Calculated properties

Sc3InO6 [Ia-3], wavelength: 193, thickness: 1200, diameter: 40, bias: 3, gap: HSE06, bands: semilocal | a photodiode's simulation (drift-diffusion, with HSE06's gap and AMSET on r2SCAN's bands) | photodetector bandwidth: 16.53 GHz | QE at 193 nm: 100 % | efficiency-bandwidth product: 16.53 GHz | saturation photocurrent density: 2820.8 A/cm²
wurtzite silicon carbide, wavelength: 193, thickness: 1000, diameter: 30, bias: 2, gap: HSE06, bands: semilocal | a photodiode's simulation (drift-diffusion, with HSE06's gap and AMSET on r2SCAN's bands) | photodetector bandwidth: 42.05 GHz | QE at 193 nm: 100 % | efficiency-bandwidth product: 42.05 GHz | saturation photocurrent density: 6404.8 A/cm²
Ge2 O5 Sr1 [Pnma, #62] | a photodiode's simulation (drift-diffusion, with HSE06's gap and AMSET on r2SCAN's bands) | photodetector bandwidth: 2.71 GHz | efficiency-bandwidth product: 2.71 GHz | saturation photocurrent density: 187.6 A/cm² | QE at 193 nm: 100 %
Bi1 O3 Sr1 [P21/c, #14], wavelength: 580, thickness: 600, diameter: 10, bias: 0.5, gap: HSE06, bands: semilocal, shift: -0.07 | a photodiode's simulation (drift-diffusion from r2SCAN and HSE06, with an input set by hand) (remark: with an input set by hand) | photodetector bandwidth: 10.61 GHz | QE at 580 nm: 100 % | efficiency-bandwidth product: 10.60 GHz | saturation photocurrent density: 2261.8 A/cm²